Computed values

ScTiIr [Pnma] by DFT-r2SCAN → g(EF) 0.92 per eV per atom
Ba2Au5Al5 [Amm2] by DFT-r2SCAN → bulk modulus 81 GPa
Mg2PaOsO8 [Cmmm, no. 65] by DFT-HSE06 → theoretical energy band gap 1.41 eV
Rh4CuGa3 [R-3m, no. 166] by DFT-r2SCAN → volume per atom 13.3 Å³/atom
Sc6NiAg2 [Amm2] by DFT-r2SCAN → nickel electric field gradient (Vzz) 7.22 ×10²¹ V/m², quadrupole asymmetry parameter for nickel 0.02, magnitude of e²qQ/h at the Ni site 28.3 MHz, highest nuclear quadrupole resonance frequency of nickel 14.1 MHz, silver electric field gradient (Vzz) -11.1 ×10²¹ V/m², quadrupole asymmetry parameter for silver 0.19
Sr4MnAs4 [P42/nmc, no. 137] by r2SCAN+rVV10 → g(EF) 0.25 per eV per atom
Ba14SrCa [P4/mmm] by DFT-r2SCAN → ΔEf -0.01 eV/atom
ordered K1.5Na0.5PtO3 [C2/m, no. 12] by r2SCAN shifted to the HSE06 gap → RI (λ = 589 nm, ⊥ ab plane) 2.07, index of refraction for b-polarized light (589 nm) 2.36, refractive index na at 589 nm 2.36
Ca2Ir [C2/m, no. 12] by DFT-r2SCAN → Im ε_inter at ħω = 0.5 eV 27, Im ε_inter at ħω = 0.75 eV 33, Im ε_inter at ħω = 1 eV 25, Im ε_inter at ħω = 1.25 eV 16, Im ε_inter at ħω = 1.5 eV 17, Im ε_inter at ħω = 2 eV 13
Ni8ZnGe2 [C2/m, no. 12] by DFT-r2SCAN → hyperbolic window width 0.00 eV, mean imaginary part of the interband dielectric function from 800 to 2500 nm 44
NaTlIn2Br8 [R32, no. 155] by DFT-HSE06 → theoretical minimum direct energy gap 4.13 eV, theoretical energy gap including spin-orbit interaction 3.94 eV, theoretical minimum direct band gap with spin-orbit coupling 3.98 eV
CuMgSi4O10 [P4/ncc] by r2SCAN shifted to the HSE06 gap → n⊥c (λ = 589 nm) 1.61, index of refraction for c-polarized light (589 nm) 1.57
Y2Ni4Ga3Al [P-4m2] by DFT-r2SCAN → magnetic moment per atom 0.00 μ_B/atom
Y3Ag4Al4 [Immm, no. 71] by DFT-r2SCAN (remark: metallic, and in good metals electrons carry most of the heat) → K/μ 1.80, longitudinal wave speed cL 4.92 km s⁻¹, sound velocity vT (shear mode) 2.78 km s⁻¹, average sound velocity 3.09 km s⁻¹, Debye temperature (ΘD) 335 K, theoretical minimum κL 0.77 W/mK
La2Au4Ga3Al [P-4m2] by DFT-r2SCAN → C11 160 GPa, C12 56.2 GPa, C13 88.8 GPa, C33 138 GPa, C44 45.7 GPa, C66 26.4 GPa
ordered Sr0.5Ca0.5CdPb [P3m1, no. 156] by DFT-r2SCAN → strontium electric field gradient (Vzz) 0.53 ×10²¹ V/m², quadrupole asymmetry parameter for strontium 0.00, magnitude of e²qQ/h at the Sr site 3.90 MHz, highest nuclear quadrupole resonance frequency of strontium 0.651 MHz, calcium electric field gradient (Vzz) 0.11 ×10²¹ V/m², quadrupole asymmetry parameter for calcium 0.00
LaGa2Bi [P4/mmm] by r2SCAN+rVV10 → Im ε_inter at ħω = 3 eV 12, Im ε_inter at ħω = 5 eV 6.7
Cs2BaCu2F7 [I4/mmm] by DFT-r2SCAN → me* 6.80 m_0
C11H11BrN2O2S [P-1, no. 2] by r2SCAN+rVV10 → shear elastic modulus 5.0 GPa, Young's modulus E 13.3 GPa, Poisson ratio 0.32, volumetric mass density 1.74 g/cc, inverse volume compressibility 11.3 GPa, universal elastic anisotropy index 3.7
Ba2CaWO6 [R-3, no. 148] by DFT-r2SCAN → distance between the nearest tungsten and oxygen atoms 1.93 Å, distance between the nearest calcium and oxygen atoms 2.29 Å, distance between the nearest barium and oxygen atoms 2.80 Å
Ce5Mn2B6 [R-3m] by DFT-r2SCAN → Ce 5d contribution to N(EF) in states per eV per Ce atom 0.30, Ce 4f contribution to N(EF) in states per eV per Ce atom 1.42, Mn 3d contribution to N(EF) in states per eV per Mn atom 0.45, B 2p contribution to N(EF) in states per eV per B atom 0.064
La2W3O12 [C2/c, no. 15] by r2SCAN with spin–orbit coupling → r2SCAN band gap with spin-orbit coupling 4.25 eV
K2TcBr2Cl4 [C2/m, no. 12] by r2SCAN+rVV10 → electron density-of-states effective mass 4.0 m_0, effective conduction band density of states (300 K) 2e+20 cm^-3, gap to the next-higher conduction band in the same spin channel 0.03 eV, hole eff. mass 2.6 m_0, valence-band density-of-states effective mass 3.8 m_0, effective density of states in the valence band at 300 K 1.9e+20 cm^-3
Pu2H3Cl [P-3m1] by DFT-r2SCAN → volume per atom 14.8 Å³/atom